First-principles data

r²SCAN+rVV10 predicts that a random substitutional alloy of Ba0.257Sn0.743Te (No. 225) has a formation energy of -0.70 eV per atom. r²SCAN+rVV10 gives a random alloy of In0.756Ga0.244As (F-43m) a formation energy of -0.37 eV per atom. DFT (r2SCAN) predicts that a random alloy of La3Ni2Rh2Ge4 (Immm) has a formation energy of -0.85 eV per atom. DFT (r2SCAN) predicts that triclinic O18 Ru7 Sr2 (No. 2) has a formation energy of -1.49 eV per atom. DFT (r2SCAN) predicts that a random substitutional alloy of LaAs0.75V0.25O4 (No. 14) has a formation energy of -2.77 eV per atom. r²SCAN+rVV10 gives monoclinic As3 Ge1 Si2 (No. 12) a formation energy of -0.09 eV per atom. r²SCAN+rVV10 gives a random substitutional alloy of PtTeS (No. 164) a formation energy of -0.38 eV per atom. DFT (r2SCAN) predicts that a random substitutional alloy of ZrFeP0.75Si0.25 (No. 62) has a formation energy of -0.94 eV per atom.